Simulation summary

Formula, Space group, Case, Functional, Remark, Result
HfMnCu6Sb6F42, "R-3, no. 148", -, r2SCANh, the magnetic order is undecided, total magnetic moment per atom 0.1 Bohr magnetons per atom
Zn4Ca4As2Te3Se2, "P-3m1, no. 164", "neutral Te monovacancy, in the tellurium-rich limit", r2SCAN+rVV10, -, defect formation energy 3.8 eV
Sn3In12Zr5, "I4/m, no. 87", -, DFT-LDA, -, incompressibility 96 GPa
Zr2Lu2O7, "C2/m, no. 12", -, r2SCAN meta-GGA, -, density ρ 6.17 g/cm3; energy relative to the most stable decomposition products 133 meV atom⁻¹; cohesive energy Ec 7.31 eV atom⁻¹